Relaxed structures from a DFT study of these cases:
- a 2-atom Sb cluster on bare Ge(100), with buckled dimers (p(2×2))
- a single Sb adatom on bare Ge(100), with buckled dimers (p(2×2))
- a 3-atom Sb cluster on bare Ge(100), with buckled dimers (p(2×2))
- a 4-atom Sb cluster on bare Ge(100), with buckled dimers (p(2×2))
- a 5-atom Sb cluster on bare Ge(100), with buckled dimers (p(2×2))
- a 6-atom Sb cluster on bare Ge(100), with buckled dimers (p(2×2))

They can include metastable forms and reference structures, such as a clean host or a free molecule. Learned potentials proposed many of the starting structures, and made any amorphous part.

A slab (Ge56H16Sb5, net moment 1 μB), relaxed in r2SCAN+rVV10 with the first 32 atoms held:
77
Lattice="11.3135 0 0 0 11.3135 0 0 0 28.2" pbc="T T F"
H 3.683 0.842 2.007
H 9.322 0.855 2
H 4.815 1.974 2.007
H 10.459 1.992 2
H 0.855 3.665 2
H 6.499 3.683 2.007
H 1.992 4.802 2
H 7.63 4.815 2.007
H 3.665 6.512 2
H 9.34 6.499 2.007
H 4.802 7.648 2
H 10.472 7.63 2.007
H 0.842 9.34 2.007
H 6.512 9.322 2
H 1.974 10.472 2.007
H 7.648 10.459 2
Ge 2.828 0 2.938
Ge 8.485 0 2.938
Ge 0 2.828 2.938
Ge 5.657 2.828 2.938
Ge 2.828 5.657 2.938
Ge 8.485 5.657 2.938
Ge 0 8.485 2.938
Ge 5.657 8.485 2.938
Ge 1.414 1.414 4.352
Ge 7.071 1.414 4.352
Ge 4.243 4.242 4.352
Ge 9.899 4.242 4.352
Ge 1.414 7.071 4.352
Ge 7.071 7.071 4.352
Ge 4.243 9.899 4.352
Ge 9.899 9.899 4.352
Ge 2.811 2.873 5.745
Ge 11.264 0.009 5.757
Ge 8.495 2.801 5.762
Ge 0.015 5.658 5.767
Ge 5.636 5.656 5.765
Ge 2.851 8.452 5.755
Ge 8.487 8.513 5.767
Ge 5.696 11.289 5.756
Ge 4.274 1.452 7.047
Ge 7.053 4.212 7.12
Ge 9.923 7.106 7.141
Ge 1.373 9.861 7.065
Ge 1.423 4.269 7.237
Ge 4.257 7.067 7.245
Ge 9.845 1.377 7.258
Ge 7.102 9.901 7.257
Ge 2.804 0.026 8.285
Ge 8.461 5.676 8.438
Ge 5.679 2.768 8.536
Ge 11.289 2.824 8.6
Ge 0.046 8.481 8.589
Ge 2.854 5.67 8.722
Ge 5.697 8.475 8.681
Ge 8.454 11.285 8.817
Ge 1.466 1.344 9.827
Ge 4.145 10.018 9.779
Ge 9.812 4.288 9.88
Ge 4.355 4.202 10.014
Ge 7.163 6.998 10.075
Ge 6.93 1.416 10.213
Ge 1.425 7.117 10.155
Ge 9.983 9.82 10.153
Ge 3.206 2.382 11.157
Ge 8.06 3.328 11.311
Ge 10.872 5.965 11.308
Ge 2.422 9.141 11.259
Ge 0.613 10.881 11.266
Ge 4.839 0.463 11.358
Ge 6.21 5.119 11.365
Ge 9.091 7.852 11.38
Sb 9.443 2.555 13.402
Sb 3.733 10.237 13.409
Sb 2.331 2.859 13.599
Sb 11.309 4.651 13.63
Sb 1.183 0.249 13.811

A slab (Ge56H16Sb5, net moment 1 μB), relaxed in r2SCAN+rVV10 with the first 32 atoms held:
77
Lattice="11.3135 0 0 0 11.3135 0 0 0 28.2" pbc="T T F"
H 3.683 0.842 2.007
H 9.322 0.855 2
H 4.815 1.974 2.007
H 10.459 1.992 2
H 0.855 3.665 2
H 6.499 3.683 2.007
H 1.992 4.802 2
H 7.63 4.815 2.007
H 3.665 6.512 2
H 9.34 6.499 2.007
H 4.802 7.648 2
H 10.472 7.63 2.007
H 0.842 9.34 2.007
H 6.512 9.322 2
H 1.974 10.472 2.007
H 7.648 10.459 2
Ge 2.828 0 2.938
Ge 8.485 0 2.938
Ge 0 2.828 2.938
Ge 5.657 2.828 2.938
Ge 2.828 5.657 2.938
Ge 8.485 5.657 2.938
Ge 0 8.485 2.938
Ge 5.657 8.485 2.938
Ge 1.414 1.414 4.352
Ge 7.071 1.414 4.352
Ge 4.243 4.242 4.352
Ge 9.899 4.242 4.352
Ge 1.414 7.071 4.352
Ge 7.071 7.071 4.352
Ge 4.243 9.899 4.352
Ge 9.899 9.899 4.352
Ge 8.518 2.788 5.752
Ge 2.8 2.865 5.762
Ge 0.028 5.641 5.755
Ge 5.628 5.674 5.755
Ge 2.853 8.45 5.765
Ge 8.452 8.525 5.753
Ge 5.663 11.311 5.758
Ge 11.31 11.31 5.762
Ge 4.234 1.436 7.105
Ge 7.066 4.218 7.058
Ge 9.909 7.101 7.06
Ge 1.416 9.868 7.125
Ge 9.921 1.393 7.238
Ge 7.052 9.919 7.243
Ge 1.427 4.266 7.263
Ge 4.23 7.051 7.262
Ge 8.487 5.66 8.361
Ge 2.828 0.005 8.493
Ge 5.639 2.863 8.483
Ge 0.006 8.444 8.52
Ge 8.488 0 8.696
Ge 0.023 2.807 8.677
Ge 5.634 8.506 8.681
Ge 2.83 5.659 8.77
Ge 9.834 4.322 9.876
Ge 7.139 6.991 9.882
Ge 7.051 1.512 10.036
Ge 1.568 1.463 10.087
Ge 4.27 4.117 10.087
Ge 1.4 7.187 10.116
Ge 9.909 9.816 10.074
Ge 4.09 9.861 10.086
Ge 4.91 0.707 10.883
Ge 0.75 10.619 10.886
Ge 8.002 3.445 11.241
Ge 6.185 5.191 11.223
Ge 10.776 6.119 11.227
Ge 8.971 7.85 11.25
Ge 3.266 2.444 11.688
Ge 2.397 8.891 11.691
Sb 9.022 3.089 13.643
Sb 5.925 6.191 13.652
Sb 10.447 5.568 13.842
Sb 8.416 7.6 13.86
Sb 6.653 3.819 14.975

A slab (Ge56H16Sb5, net moment 1 μB), relaxed in PBEsol with the first 32 atoms held:
77
Lattice="11.3135 0 0 0 11.3135 0 0 0 28.2" pbc="T T F"
H 3.683 0.842 2.007
H 9.322 0.855 2
H 4.815 1.974 2.007
H 10.459 1.992 2
H 0.855 3.665 2
H 6.499 3.683 2.007
H 1.992 4.802 2
H 7.63 4.815 2.007
H 3.665 6.512 2
H 9.34 6.499 2.007
H 4.802 7.648 2
H 10.472 7.63 2.007
H 0.842 9.34 2.007
H 6.512 9.322 2
H 1.974 10.472 2.007
H 7.648 10.459 2
Ge 2.828 0 2.938
Ge 8.485 0 2.938
Ge 0 2.828 2.938
Ge 5.657 2.828 2.938
Ge 2.828 5.657 2.938
Ge 8.485 5.657 2.938
Ge 0 8.485 2.938
Ge 5.657 8.485 2.938
Ge 1.414 1.414 4.352
Ge 7.071 1.414 4.352
Ge 4.243 4.242 4.352
Ge 9.899 4.242 4.352
Ge 1.414 7.071 4.352
Ge 7.071 7.071 4.352
Ge 4.243 9.899 4.352
Ge 9.899 9.899 4.352
Ge 11.261 0.011 5.758
Ge 8.494 2.806 5.766
Ge 2.808 2.871 5.752
Ge 0.025 5.649 5.775
Ge 5.637 5.654 5.768
Ge 2.848 8.449 5.76
Ge 8.489 8.511 5.769
Ge 5.692 11.288 5.768
Ge 4.269 1.452 7.069
Ge 7.044 4.203 7.135
Ge 9.927 7.098 7.145
Ge 1.362 9.858 7.075
Ge 4.244 7.052 7.247
Ge 9.836 1.37 7.258
Ge 1.427 4.26 7.261
Ge 7.102 9.888 7.266
Ge 2.797 0.017 8.311
Ge 8.479 5.67 8.462
Ge 5.667 2.767 8.569
Ge 11.28 2.802 8.611
Ge 0.052 8.459 8.619
Ge 5.703 8.442 8.679
Ge 2.901 5.621 8.754
Ge 8.43 11.3 8.819
Ge 4.159 9.991 9.78
Ge 1.463 1.343 9.863
Ge 9.779 4.227 9.914
Ge 4.467 4.251 10.104
Ge 6.987 6.824 10.119
Ge 6.937 1.434 10.239
Ge 1.465 7.092 10.162
Ge 9.983 9.864 10.175
Ge 9.141 7.673 10.927
Ge 3.231 2.403 11.154
Ge 4.839 0.462 11.342
Ge 10.937 5.88 11.303
Ge 2.443 9.119 11.276
Ge 0.643 10.873 11.332
Ge 7.974 3.38 11.391
Ge 6.097 5.18 11.819
Sb 9.686 2.298 13.071
Sb 3.772 10.235 13.397
Sb 2.402 2.813 13.633
Sb 11.306 4.483 13.635
Sb 1.242 0.227 13.873

A slab (Ge56H16Sb5, net moment 1 μB), relaxed in rev-vdW-DF2 with the first 32 atoms held:
77
Lattice="11.3135 0 0 0 11.3135 0 0 0 28.2" pbc="T T F"
H 3.683 0.842 2.007
H 9.322 0.855 2
H 4.815 1.974 2.007
H 10.459 1.992 2
H 0.855 3.665 2
H 6.499 3.683 2.007
H 1.992 4.802 2
H 7.63 4.815 2.007
H 3.665 6.512 2
H 9.34 6.499 2.007
H 4.802 7.648 2
H 10.472 7.63 2.007
H 0.842 9.34 2.007
H 6.512 9.322 2
H 1.974 10.472 2.007
H 7.648 10.459 2
Ge 2.828 0 2.938
Ge 8.485 0 2.938
Ge 0 2.828 2.938
Ge 5.657 2.828 2.938
Ge 2.828 5.657 2.938
Ge 8.485 5.657 2.938
Ge 0 8.485 2.938
Ge 5.657 8.485 2.938
Ge 1.414 1.414 4.352
Ge 7.071 1.414 4.352
Ge 4.243 4.242 4.352
Ge 9.899 4.242 4.352
Ge 1.414 7.071 4.352
Ge 7.071 7.071 4.352
Ge 4.243 9.899 4.352
Ge 9.899 9.899 4.352
Ge 11.265 0.008 5.787
Ge 8.495 2.806 5.793
Ge 2.813 2.867 5.781
Ge 0.026 5.648 5.806
Ge 5.638 5.655 5.796
Ge 2.845 8.452 5.793
Ge 8.494 8.51 5.798
Ge 5.692 11.292 5.798
Ge 4.277 1.459 7.135
Ge 1.366 9.865 7.144
Ge 7.044 4.202 7.188
Ge 9.931 7.1 7.206
Ge 9.848 1.378 7.308
Ge 1.433 4.26 7.313
Ge 4.254 7.061 7.301
Ge 7.112 9.895 7.314
Ge 2.803 0.027 8.408
Ge 8.472 5.672 8.54
Ge 5.678 2.77 8.663
Ge 11.287 2.808 8.699
Ge 0.059 8.455 8.717
Ge 2.913 5.617 8.824
Ge 5.716 8.456 8.757
Ge 8.446 11.307 8.893
Ge 4.174 10.002 9.896
Ge 1.47 1.353 9.992
Ge 9.775 4.234 10.019
Ge 4.478 4.266 10.215
Ge 7 6.847 10.224
Ge 1.488 7.078 10.274
Ge 9.998 9.89 10.305
Ge 6.964 1.433 10.353
Ge 9.146 7.709 11.104
Ge 3.238 2.421 11.306
Ge 2.485 9.093 11.427
Ge 4.871 0.455 11.501
Ge 7.982 3.39 11.534
Ge 10.954 5.869 11.451
Ge 0.671 10.874 11.492
Ge 6.08 5.216 11.968
Sb 9.595 2.325 13.346
Sb 3.839 10.188 13.583
Sb 2.437 2.841 13.818
Sb 11.303 4.514 13.829
Sb 1.293 0.208 14.069

A slab (Ge56H16Sb5, net moment 1 μB), relaxed in PBEsol with the first 32 atoms held:
77
Lattice="11.3135 0 0 0 11.3135 0 0 0 28.2" pbc="T T F"
H 3.683 0.842 2.007
H 9.322 0.855 2
H 4.815 1.974 2.007
H 10.459 1.992 2
H 0.855 3.665 2
H 6.499 3.683 2.007
H 1.992 4.802 2
H 7.63 4.815 2.007
H 3.665 6.512 2
H 9.34 6.499 2.007
H 4.802 7.648 2
H 10.472 7.63 2.007
H 0.842 9.34 2.007
H 6.512 9.322 2
H 1.974 10.472 2.007
H 7.648 10.459 2
Ge 2.828 0 2.938
Ge 8.485 0 2.938
Ge 0 2.828 2.938
Ge 5.657 2.828 2.938
Ge 2.828 5.657 2.938
Ge 8.485 5.657 2.938
Ge 0 8.485 2.938
Ge 5.657 8.485 2.938
Ge 1.414 1.414 4.352
Ge 7.071 1.414 4.352
Ge 4.243 4.242 4.352
Ge 9.899 4.242 4.352
Ge 1.414 7.071 4.352
Ge 7.071 7.071 4.352
Ge 4.243 9.899 4.352
Ge 9.899 9.899 4.352
Ge 5.66 0.001 5.765
Ge 8.521 2.787 5.758
Ge 2.798 2.868 5.767
Ge 0.027 5.64 5.761
Ge 5.63 5.67 5.763
Ge 2.851 8.45 5.772
Ge 8.452 8.525 5.76
Ge 11.311 11.306 5.767
Ge 4.223 1.432 7.117
Ge 7.058 4.203 7.074
Ge 9.903 7.092 7.073
Ge 1.404 9.856 7.14
Ge 9.922 1.389 7.246
Ge 7.048 9.92 7.248
Ge 1.424 4.266 7.273
Ge 4.226 7.044 7.27
Ge 8.48 5.649 8.385
Ge 5.634 2.849 8.515
Ge 11.304 8.436 8.548
Ge 2.816 11.311 8.508
Ge 8.487 -0.001 8.706
Ge 0.027 2.799 8.689
Ge 5.627 8.506 8.685
Ge 2.825 5.656 8.786
Ge 9.843 4.317 9.902
Ge 7.135 7.002 9.899
Ge 1.585 1.479 10.112
Ge 7.066 1.508 10.07
Ge 4.258 4.11 10.11
Ge 1.412 7.198 10.141
Ge 9.905 9.824 10.097
Ge 4.083 9.853 10.093
Ge 4.901 0.715 10.868
Ge 0.777 10.612 10.869
Ge 6.178 5.196 11.241
Ge 8.002 3.456 11.275
Ge 10.777 6.125 11.25
Ge 8.968 7.851 11.276
Ge 3.278 2.44 11.729
Ge 2.408 8.894 11.721
Sb 8.998 3.097 13.69
Sb 5.913 6.2 13.672
Sb 10.416 5.568 13.866
Sb 8.397 7.59 13.884
Sb 6.634 3.842 14.99

A slab (Ge56H16Sb5, net moment 1 μB), relaxed in rev-vdW-DF2 with the first 32 atoms held:
77
Lattice="11.3135 0 0 0 11.3135 0 0 0 28.2" pbc="T T F"
H 3.683 0.842 2.007
H 9.322 0.855 2
H 4.815 1.974 2.007
H 10.459 1.992 2
H 0.855 3.665 2
H 6.499 3.683 2.007
H 1.992 4.802 2
H 7.63 4.815 2.007
H 3.665 6.512 2
H 9.34 6.499 2.007
H 4.802 7.648 2
H 10.472 7.63 2.007
H 0.842 9.34 2.007
H 6.512 9.322 2
H 1.974 10.472 2.007
H 7.648 10.459 2
Ge 2.828 0 2.938
Ge 8.485 0 2.938
Ge 0 2.828 2.938
Ge 5.657 2.828 2.938
Ge 2.828 5.657 2.938
Ge 8.485 5.657 2.938
Ge 0 8.485 2.938
Ge 5.657 8.485 2.938
Ge 1.414 1.414 4.352
Ge 7.071 1.414 4.352
Ge 4.243 4.242 4.352
Ge 9.899 4.242 4.352
Ge 1.414 7.071 4.352
Ge 7.071 7.071 4.352
Ge 4.243 9.899 4.352
Ge 9.899 9.899 4.352
Ge 5.659 0.001 5.792
Ge 8.516 2.791 5.79
Ge 2.801 2.863 5.799
Ge 0.026 5.643 5.792
Ge 5.631 5.672 5.792
Ge 2.85 8.453 5.805
Ge 8.455 8.522 5.791
Ge 0.001 11.305 5.797
Ge 7.061 4.215 7.14
Ge 9.916 7.106 7.141
Ge 4.232 1.431 7.182
Ge 1.415 9.87 7.208
Ge 9.925 1.392 7.295
Ge 1.427 4.268 7.325
Ge 4.23 7.049 7.324
Ge 7.051 9.922 7.298
Ge 8.489 5.66 8.475
Ge 2.828 0.006 8.619
Ge 5.637 2.852 8.603
Ge 0.005 8.45 8.651
Ge 8.491 -0.001 8.781
Ge 0.031 2.797 8.768
Ge 5.628 8.515 8.768
Ge 2.829 5.658 8.863
Ge 9.848 4.311 10.008
Ge 7.133 7.009 10.01
Ge 1.575 1.485 10.239
Ge 7.06 1.493 10.175
Ge 4.244 4.106 10.223
Ge 4.089 9.843 10.23
Ge 9.898 9.836 10.225
Ge 1.425 7.191 10.264
Ge 4.91 0.702 11.069
Ge 0.762 10.62 11.063
Ge 8.008 3.439 11.401
Ge 6.163 5.203 11.37
Ge 10.791 6.105 11.398
Ge 8.963 7.854 11.424
Ge 3.248 2.477 11.912
Ge 2.433 8.858 11.911
Sb 9.002 3.046 13.837
Sb 5.876 6.194 13.832
Sb 10.439 5.548 14.043
Sb 8.396 7.595 14.062
Sb 6.529 3.719 15.041

A slab (Ge56H16Sb6), relaxed in r2SCAN+rVV10 with the first 32 atoms held:
78
Lattice="11.3135 0 0 0 11.3135 0 0 0 28.2" pbc="T T F"
H 3.683 0.842 2.007
H 9.322 0.855 2
H 4.815 1.974 2.007
H 10.459 1.992 2
H 0.855 3.665 2
H 6.499 3.683 2.007
H 1.992 4.802 2
H 7.63 4.815 2.007
H 3.665 6.512 2
H 9.34 6.499 2.007
H 4.802 7.648 2
H 10.472 7.63 2.007
H 0.842 9.34 2.007
H 6.512 9.322 2
H 1.974 10.472 2.007
H 7.648 10.459 2
Ge 2.828 0 2.938
Ge 8.485 0 2.938
Ge 0 2.828 2.938
Ge 5.657 2.828 2.938
Ge 2.828 5.657 2.938
Ge 8.485 5.657 2.938
Ge 0 8.485 2.938
Ge 5.657 8.485 2.938
Ge 1.414 1.414 4.352
Ge 7.071 1.414 4.352
Ge 4.243 4.242 4.352
Ge 9.899 4.242 4.352
Ge 1.414 7.071 4.352
Ge 7.071 7.071 4.352
Ge 4.243 9.899 4.352
Ge 9.899 9.899 4.352
Ge 5.678 0.004 5.762
Ge 11.274 0.005 5.753
Ge 8.493 2.786 5.754
Ge 2.816 2.883 5.758
Ge 0.052 5.648 5.758
Ge 5.626 5.653 5.764
Ge 2.828 8.451 5.764
Ge 8.487 8.508 5.762
Ge 4.268 1.483 7.096
Ge 7.034 4.18 7.101
Ge 9.965 7.098 7.096
Ge 1.354 9.859 7.1
Ge 9.88 1.393 7.24
Ge 4.212 7.037 7.243
Ge 7.07 9.901 7.225
Ge 1.478 4.309 7.276
Ge 2.803 0.024 8.31
Ge 8.509 5.631 8.312
Ge 5.638 2.84 8.625
Ge 0.022 2.851 8.581
Ge 0.011 8.466 8.625
Ge 5.635 8.462 8.613
Ge 8.458 11.286 8.728
Ge 2.877 5.705 8.878
Ge 1.492 1.379 9.841
Ge 9.865 4.322 9.843
Ge 7.164 6.948 9.813
Ge 4.12 9.991 9.81
Ge 7 1.409 10.119
Ge 9.893 9.827 10.119
Ge 4.382 4.228 10.293
Ge 1.399 7.209 10.292
Ge 8.167 3.257 11.222
Ge 0.426 10.996 11.222
Ge 5.009 0.416 11.267
Ge 3.281 2.233 11.288
Ge 10.722 6.108 11.294
Ge 8.903 7.834 11.268
Ge 6.506 5.172 11.406
Ge 2.342 9.336 11.4
Sb 7.623 6.737 13.438
Sb 3.905 10.448 13.435
Sb 11.256 0.677 13.634
Sb 9.164 2.769 13.634
Sb 2.604 1.691 13.833
Sb 10.176 5.429 13.838

A slab (Ge56H16Sb6), relaxed in r2SCAN+rVV10 with the first 32 atoms held:
78
Lattice="11.3135 0 0 0 11.3135 0 0 0 28.2" pbc="T T F"
H 3.683 0.842 2.007
H 9.322 0.855 2
H 4.815 1.974 2.007
H 10.459 1.992 2
H 0.855 3.665 2
H 6.499 3.683 2.007
H 1.992 4.802 2
H 7.63 4.815 2.007
H 3.665 6.512 2
H 9.34 6.499 2.007
H 4.802 7.648 2
H 10.472 7.63 2.007
H 0.842 9.34 2.007
H 6.512 9.322 2
H 1.974 10.472 2.007
H 7.648 10.459 2
Ge 2.828 0 2.938
Ge 8.485 0 2.938
Ge 0 2.828 2.938
Ge 5.657 2.828 2.938
Ge 2.828 5.657 2.938
Ge 8.485 5.657 2.938
Ge 0 8.485 2.938
Ge 5.657 8.485 2.938
Ge 1.414 1.414 4.352
Ge 7.071 1.414 4.352
Ge 4.243 4.242 4.352
Ge 9.899 4.242 4.352
Ge 1.414 7.071 4.352
Ge 7.071 7.071 4.352
Ge 4.243 9.899 4.352
Ge 9.899 9.899 4.352
Ge 2.79 2.865 5.75
Ge 5.693 11.276 5.747
Ge 11.298 0.019 5.76
Ge 8.516 2.81 5.755
Ge 0.004 5.642 5.773
Ge 5.626 5.694 5.753
Ge 2.839 8.473 5.762
Ge 8.482 8.477 5.769
Ge 4.239 1.407 7.026
Ge 7.09 4.276 7.058
Ge 1.393 9.89 7.111
Ge 9.921 1.423 7.248
Ge 9.889 7.048 7.166
Ge 7.092 9.869 7.237
Ge 1.395 4.253 7.259
Ge 4.227 7.08 7.252
Ge 5.668 2.833 8.335
Ge 2.843 0.008 8.413
Ge 0.021 8.46 8.543
Ge 8.475 5.603 8.56
Ge 11.288 2.856 8.741
Ge 2.791 5.693 8.712
Ge 5.669 8.473 8.706
Ge 8.514 11.291 8.668
Ge 7.014 1.496 9.855
Ge 4.324 4.166 9.855
Ge 1.529 1.375 9.951
Ge 4.197 9.999 9.954
Ge 7.048 6.957 10.129
Ge 1.271 7.065 10.148
Ge 9.977 9.867 10.108
Ge 9.865 4.332 10.167
Ge 9.226 7.7 10.957
Ge 5.187 0.563 11.146
Ge 3.413 2.337 11.154
Ge 2.374 9.009 11.231
Ge 0.657 10.804 11.221
Ge 7.918 3.244 11.29
Ge 6.107 4.976 11.306
Ge 10.918 6.017 11.73
Sb 6.043 0.069 13.554
Sb 2.923 3.183 13.57
Sb 1.625 10.058 13.607
Sb 7.451 2.562 13.883
Sb 5.419 4.586 13.9
Sb 3.537 0.669 14.78

A slab (Ge56H16Sb6), relaxed in PBEsol with the first 32 atoms held:
78
Lattice="11.3135 0 0 0 11.3135 0 0 0 28.2" pbc="T T F"
H 3.683 0.842 2.007
H 9.322 0.855 2
H 4.815 1.974 2.007
H 10.459 1.992 2
H 0.855 3.665 2
H 6.499 3.683 2.007
H 1.992 4.802 2
H 7.63 4.815 2.007
H 3.665 6.512 2
H 9.34 6.499 2.007
H 4.802 7.648 2
H 10.472 7.63 2.007
H 0.842 9.34 2.007
H 6.512 9.322 2
H 1.974 10.472 2.007
H 7.648 10.459 2
Ge 2.828 0 2.938
Ge 8.485 0 2.938
Ge 0 2.828 2.938
Ge 5.657 2.828 2.938
Ge 2.828 5.657 2.938
Ge 8.485 5.657 2.938
Ge 0 8.485 2.938
Ge 5.657 8.485 2.938
Ge 1.414 1.414 4.352
Ge 7.071 1.414 4.352
Ge 4.243 4.242 4.352
Ge 9.899 4.242 4.352
Ge 1.414 7.071 4.352
Ge 7.071 7.071 4.352
Ge 4.243 9.899 4.352
Ge 9.899 9.899 4.352
Ge 5.676 0.005 5.766
Ge 11.276 0.001 5.76
Ge 8.493 2.785 5.76
Ge 2.816 2.885 5.763
Ge 0.054 5.646 5.762
Ge 5.629 5.649 5.77
Ge 2.827 8.451 5.77
Ge 8.488 8.507 5.767
Ge 4.265 1.481 7.106
Ge 7.02 4.162 7.118
Ge 9.966 7.095 7.105
Ge 1.34 9.842 7.118
Ge 9.876 1.385 7.248
Ge 4.205 7.027 7.246
Ge 7.067 9.898 7.229
Ge 1.482 4.312 7.285
Ge 2.798 0.016 8.317
Ge 8.502 5.626 8.317
Ge 0.021 2.848 8.582
Ge 5.629 8.455 8.614
Ge 5.627 2.826 8.659
Ge 0.004 8.45 8.659
Ge 8.453 11.279 8.741
Ge 2.878 5.705 8.897
Ge 9.866 4.319 9.849
Ge 7.162 6.951 9.821
Ge 4.121 9.985 9.821
Ge 1.495 1.384 9.851
Ge 7 1.396 10.148
Ge 9.882 9.823 10.145
Ge 4.383 4.233 10.322
Ge 1.408 7.208 10.326
Ge 8.175 3.248 11.24
Ge 0.422 11.003 11.236
Ge 4.996 0.412 11.288
Ge 3.277 2.234 11.31
Ge 10.72 6.102 11.309
Ge 8.899 7.823 11.292
Ge 6.52 5.164 11.413
Ge 2.334 9.346 11.413
Sb 7.623 6.705 13.448
Sb 3.883 10.448 13.446
Sb 11.258 0.683 13.653
Sb 9.172 2.765 13.655
Sb 2.602 1.681 13.853
Sb 10.169 5.422 13.852

A slab (Ge56H16Sb6), relaxed in rev-vdW-DF2 with the first 32 atoms held:
78
Lattice="11.3135 0 0 0 11.3135 0 0 0 28.2" pbc="T T F"
H 3.683 0.842 2.007
H 9.322 0.855 2
H 4.815 1.974 2.007
H 10.459 1.992 2
H 0.855 3.665 2
H 6.499 3.683 2.007
H 1.992 4.802 2
H 7.63 4.815 2.007
H 3.665 6.512 2
H 9.34 6.499 2.007
H 4.802 7.648 2
H 10.472 7.63 2.007
H 0.842 9.34 2.007
H 6.512 9.322 2
H 1.974 10.472 2.007
H 7.648 10.459 2
Ge 2.828 0 2.938
Ge 8.485 0 2.938
Ge 0 2.828 2.938
Ge 5.657 2.828 2.938
Ge 2.828 5.657 2.938
Ge 8.485 5.657 2.938
Ge 0 8.485 2.938
Ge 5.657 8.485 2.938
Ge 1.414 1.414 4.352
Ge 7.071 1.414 4.352
Ge 4.243 4.242 4.352
Ge 9.899 4.242 4.352
Ge 1.414 7.071 4.352
Ge 7.071 7.071 4.352
Ge 4.243 9.899 4.352
Ge 9.899 9.899 4.352
Ge 5.674 0.007 5.795
Ge 11.277 0.002 5.787
Ge 8.489 2.79 5.791
Ge 2.819 2.88 5.794
Ge 0.051 5.648 5.791
Ge 5.629 5.652 5.798
Ge 2.826 8.454 5.8
Ge 8.49 8.504 5.798
Ge 4.272 1.485 7.172
Ge 7.029 4.18 7.178
Ge 9.972 7.098 7.171
Ge 1.35 9.858 7.177
Ge 9.882 1.393 7.297
Ge 1.483 4.315 7.334
Ge 4.209 7.033 7.299
Ge 7.068 9.9 7.28
Ge 2.806 0.022 8.421
Ge 8.508 5.634 8.422
Ge 5.633 2.843 8.745
Ge 0.026 2.854 8.664
Ge 0.016 8.46 8.745
Ge 5.633 8.459 8.698
Ge 8.458 11.287 8.809
Ge 2.88 5.706 8.97
Ge 7.155 6.957 9.947
Ge 4.127 9.979 9.945
Ge 1.491 1.39 9.973
Ge 9.875 4.317 9.974
Ge 9.881 9.838 10.248
Ge 7.014 1.4 10.25
Ge 4.37 4.241 10.441
Ge 1.417 7.197 10.44
Ge 5.026 0.401 11.435
Ge 8.18 3.251 11.39
Ge 8.891 7.848 11.437
Ge 0.419 11.007 11.386
Ge 3.276 2.234 11.462
Ge 10.727 6.101 11.465
Ge 6.499 5.185 11.582
Ge 2.354 9.331 11.577
Sb 7.609 6.766 13.64
Sb 3.933 10.424 13.637
Sb 11.252 0.656 13.84
Sb 9.145 2.761 13.838
Sb 2.622 1.688 14.043
Sb 10.179 5.442 14.046

A slab (Ge56H16Sb6), relaxed in PBEsol with the first 32 atoms held:
78
Lattice="11.3135 0 0 0 11.3135 0 0 0 28.2" pbc="T T F"
H 3.683 0.842 2.007
H 9.322 0.855 2
H 4.815 1.974 2.007
H 10.459 1.992 2
H 0.855 3.665 2
H 6.499 3.683 2.007
H 1.992 4.802 2
H 7.63 4.815 2.007
H 3.665 6.512 2
H 9.34 6.499 2.007
H 4.802 7.648 2
H 10.472 7.63 2.007
H 0.842 9.34 2.007
H 6.512 9.322 2
H 1.974 10.472 2.007
H 7.648 10.459 2
Ge 2.828 0 2.938
Ge 8.485 0 2.938
Ge 0 2.828 2.938
Ge 5.657 2.828 2.938
Ge 2.828 5.657 2.938
Ge 8.485 5.657 2.938
Ge 0 8.485 2.938
Ge 5.657 8.485 2.938
Ge 1.414 1.414 4.352
Ge 7.071 1.414 4.352
Ge 4.243 4.242 4.352
Ge 9.899 4.242 4.352
Ge 1.414 7.071 4.352
Ge 7.071 7.071 4.352
Ge 4.243 9.899 4.352
Ge 9.899 9.899 4.352
Ge 11.298 0.02 5.764
Ge 8.514 2.811 5.759
Ge 2.79 2.865 5.755
Ge 0 5.644 5.777
Ge 5.625 5.695 5.758
Ge 2.838 8.474 5.765
Ge 8.486 8.472 5.774
Ge 5.694 11.275 5.751
Ge 4.243 1.409 7.036
Ge 7.096 4.284 7.07
Ge 1.396 9.893 7.122
Ge 9.892 7.048 7.188
Ge 7.091 9.864 7.24
Ge 9.918 1.423 7.253
Ge 1.391 4.253 7.263
Ge 4.223 7.081 7.259
Ge 2.848 0.01 8.429
Ge 5.671 2.838 8.351
Ge 8.471 5.606 8.592
Ge 0.025 8.469 8.563
Ge 11.277 2.862 8.748
Ge 2.781 5.697 8.718
Ge 5.67 8.47 8.714
Ge 8.51 11.287 8.672
Ge 7.02 1.496 9.872
Ge 4.315 4.172 9.866
Ge 1.526 1.385 9.955
Ge 4.202 9.995 9.971
Ge 9.964 9.864 10.122
Ge 9.868 4.335 10.195
Ge 7.033 6.954 10.153
Ge 1.258 7.054 10.164
Ge 9.23 7.681 10.953
Ge 5.185 0.57 11.163
Ge 3.41 2.34 11.171
Ge 2.375 8.996 11.242
Ge 0.666 10.792 11.2
Ge 7.917 3.244 11.32
Ge 6.099 4.965 11.33
Ge 10.92 6.012 11.763
Sb 6.015 0.082 13.588
Sb 2.909 3.188 13.587
Sb 1.617 10.074 13.605
Sb 7.415 2.565 13.91
Sb 5.397 4.577 13.922
Sb 3.508 0.677 14.787
